According to DFT (PBEsol), Ni on Pt's site next to a vacancy of Pt in Pt (Fm-3m) (in the lowest form on its migration path) has a local magnetic moment on the solute atom of 0.7 μB and a defect-induced magnetic moment change ΔM of 2.2 μB.